GGA-PBEsol run on Ti2Fe3Al in P4/mmm, +1% uniaxial deformation along [001] finished: volume = 12.2 Å³/atom
GGA-PBEsol run on Ba3In2As2P2 in Cm finished: volume = 29.4 Å³/atom